Computed values

With rev-vdW-DF2, we obtain for the reaction Ta(NH2)Br* → TaBr* + NH2* on N-terminated ε-TaN(10-11) a r(Ta···N) of the scissile bond in the transition structure of 3.13 Å, an abs(ν_imag) at the TS, rigid slab of 113 cm⁻¹, a Q_ads^TS (Bader, net) of 0.22 e and a ΔZPE‡ (forward) of -0.03 eV. Calculations on the reaction Ta((CH3)3CN)(N(CH3)2)2* → Ta((CH3)3CN)(N(CH3)2)* + N(CH3)2* on Al-terminated Al3Ta(110) with rev-vdW-DF2 yield a r(Ta···N) of the scissile bond in the transition structure of 3.29 Å, an abs(ν_imag) at the TS, rigid slab of 90 cm⁻¹, a Q_ads^TS (Bader, net) of -2.04 e and a ΔZPE‡ (forward) of -0.05 eV. With rev-vdW-DF2, we obtain for the fragmentation of surface-bound Ta(CH₃C(CH₂)(CH₃)N) into adsorbed atomic tantalum and adsorbed CH₃C(CH₂)(CH₃)N on the silicon-terminated TaSi₂(101̄2) facet (remark: the saddle has no imaginary mode on a rigid slab; the surface itself rearranges) a r(Ta···N) of the scissile bond in the transition structure of 2.96 Å, a Q_ads^TS (Bader, net) of -1.08 e and a ΔZPE‡ (forward) of 0.00 eV.